First-principles data

formula	symmetry	method	result
MgZnO2	Cm	DFT (r2SCAN)	mean atomic volume 12 A^3/atom
PdCoSi2	P4mm	DFT (PBEsol)	mean atomic volume 12 A^3/atom
KSnPBr2	P-6m2	PW91	calculated energy band gap 0.0 eV
ordered In0.5Ga0.5S	P-6m2	r2SCAN+D3(BJ)	incompressibility 34 GPa